Calculated properties

Crystal	Space group	Case	Method	Remark	Surface energy referenced to the bulk and molecular H2 [J/m²]
orthorhombic ordered Ge0.25Si0.75	Fmm2, no. 42	(100) surface, 9.7 Å thick hydrogen-passivated film	DFT (PBE)	doubtful: it includes the strain energy of another functional's geometry	0.207
orthorhombic SnSi2Ge3	Imm2, no. 44	(010) surface, 12.1 Å thick hydrogen-passivated film	PET-OMat-S (machine-learned potential)	-	0.168